Mn3NiN (manganese nickel nitride) (P4/mmm, No. 123), uniaxially strained by -0.5% along [110] / PBEsol / computed E_gap 0.00 eV
CdI2-type hafnium disulphide / rev-vdW-DF2 / computed E_gap 0.98 eV; vs experimental value: band gap = 1.9 eV
fluorite-type PtGa2 (Fm-3m, No. 225) / LAK / computed E_gap 0.00 eV; vs experimental value: band gap = 0 eV (CaF2 type, a metal, no gap)
SnPtSe4 (P2/c), -2.4% uniaxial strain along [010] / rev-vdW-DF2 (remark: doubtful: the gap is so narrow that the bands may be crossed or inverted) / computed E_gap 0.12 eV